We ran HSE06 on the neutral point defect V_Rb in tetragonal RbMg4P2As [P4/mmm, #123] (32-atom cell) and found that its calculated widest gap in the density of states around E_F is 1.848 eV and its calculated HOMO-LUMO energy gap ΔE_HL is 0.000 eV.
We ran HSE06 on the point defect Ta_Zn in ilmenite-type ZnGeO3 (25% Ta) and found that its calculated widest gap in the density of states around E_F is 1.596 eV and its calculated HOMO-LUMO energy gap ΔE_HL is 0.000 eV.